Calculated properties

CaCdCu4O6 (Pmm2), +3% biaxial strain in the (100) plane | r²SCAN | strain perpendicular to the (100) plane -1.725 %